r2SCAN predicts that Mn₄ZnGa₃Ge₄ (space group #38) has a density of states within about 0.4 eV of the Fermi energy of 0.456 states/eV per atom, a DOS spin polarization near E_F of -23.69 %, a maximum phonon frequency at Γ (simulation cell) of 269.4 1/cm, a largest local spin magnetic moment μ_spin of 3.416 Bohr magnetons and an enthalpy of mixing ΔH_mix from the I4/mmm end members MnGaGe and MnZnGe of -1.409 meV per atom.
r²SCAN+SOC gives TaNb₂Mo₂Rh (space group #107) (at 4 GPa) a density of states within about 0.4 eV of the Fermi energy of 0.637 states/eV per atom.
PBEsol predicts that Ba3CaIr2Ag2N2 (space group Fmmm) has a density of states within about 0.4 eV of the Fermi energy of 0.375 states/eV per atom, an isotropic shear modulus μ (Hill approximation) of 34.71 GPa, a Hill-averaged Young's modulus of 89.55 GPa, a maximum phonon frequency at Γ (simulation cell) of 880.0 1/cm, an enthalpy of mixing ΔH_mix from the P4/mmm end members Ba₂IrAgN and Ca₂IrAgN of 39.91 meV per atom and a Poisson's ratio from the Hill-averaged bulk and shear moduli of 0.290.
PBEsol gives Y6Pd2LiHg3 (space group I4mm) a density of states within about 0.4 eV of the Fermi energy of 0.772 states/eV per atom, an isotropic shear modulus μ (Hill approximation) of 29.37 GPa, a Hill-averaged Young's modulus of 77.69 GPa, a C11 of 120.2 GPa, a C12 of 43.63 GPa and a C13 of 57.83 GPa.